Simulation summary

w-BN, (11-20) surface, 12.7 Å slab
functional: non-SCC DFTB+LJ (tight binding)
surface energy: 1.5 J/m2

Zn3CuAg (P3m1), (11-20) surface, 4.2 Å slab
functional: PBE
surface energy: 0.7 J/m2

cubic Li2S, (110) surface, 6.0 Å slab
functional: RPBE
remark: doubtful: it includes the strain energy of another functional's geometry
surface energy: 0.5 J/m2

NiCoSi4 (P4/mmm), (101) surface, 9.2 Å slab
functional: PBE
remark: doubtful: it includes the strain energy of another functional's geometry
surface energy: 1.2 J/m2

rock-salt SnSe (Fm-3m), (110) surface, 8.4 Å film
functional: PBEsol
surface energy: 0.3 J/m2

W6Ta (C2/m), (001) surface, 21.1 Å slab
functional: SevenNet-0 (machine-learned potential)
surface energy: 4.0 J/m2

L12 Pb3La, (111) surface, 8.6 Å slab
functional: WC
remark: doubtful: it includes the strain energy of another functional's geometry
surface energy: 0.6 J/m2

AlB2N3 (Cc), (010) surface, 8.0 Å film
functional: r²SCAN
surface energy: 2.4 J/m2

SnMgN2 (P3m1), (11-20) surface, 6.9 Å slab
functional: PBE
surface energy: 1.3 J/m2

ordered Hf0.5Ti0.5GeSi (C2), (100) surface, 8.7 Å slab
functional: PBEsol
surface energy: 1.7 J/m2

ordered W0.75Mo0.25 (Immm), (010) surface, 4.5 Å slab
functional: PBE
remark: doubtful: it includes the strain energy of another functional's geometry
surface energy: 3.2 J/m2

SnS2 (Fd-3m), (001) surface, 10.4 Å slab
functional: PBE
remark: doubtful: it includes the strain energy of another functional's geometry
surface energy: 0.4 J/m2

AlBN2 (P3m1), (11-20) surface, 10.0 Å slab
functional: PBEsol
surface energy: 1.0 J/m2

InAgLi2 (F-43m), (110) surface, 4.6 Å slab
functional: SevenNet-l3i5 (machine-learned potential)
surface energy: 0.5 J/m2

TiO2(B) (C2/m), (100) surface, 5.8 Å film
functional: MACE-MPA-0 (machine-learned potential)
surface energy: 0.3 J/m2
measured: TiO2 (rutile, P42/mnm): mean surface energy 2.2 J/m² (surface enthalpy)

TaNb3 (Fm-3m), (110) surface, 4.6 Å film
functional: WC
remark: doubtful: it includes the strain energy of another functional's geometry
surface energy: 2.4 J/m2